compound	symmetry	theory	result
monoclinic IrTi2Se6	C2/m	r2SCAN+rVV10	stiffness coefficient c46 10.2 GPa
monoclinic AuPtBa2	P2_1/m	DFT-r2SCAN	stiffness coefficient c11 58.5 GPa; stiffness coefficient c12 31.9 GPa; stiffness coefficient c13 26.2 GPa; stiffness coefficient c22 57.1 GPa; stiffness coefficient c23 36.3 GPa; stiffness coefficient c33 60.4 GPa
hexagonal InPdTm	P-62m	DFT-r2SCAN	stiffness coefficient c11 144 GPa; stiffness coefficient c12 87.0 GPa; stiffness coefficient c13 84.9 GPa; stiffness coefficient c33 113 GPa; stiffness coefficient c44 47.5 GPa
Rb2Te2	Pbam	r2SCAN+rVV10	stiffness coefficient c44 12.5 GPa; stiffness coefficient c55 11.1 GPa; stiffness coefficient c66 11.0 GPa